| compound | space group | theory | computed band gap [eV] |
|---|---|---|---|
| IrK2F6 | P-3m1 | HSE | 2.1 |
| GaBa3N3 | P63/m | HSE | 1.2 |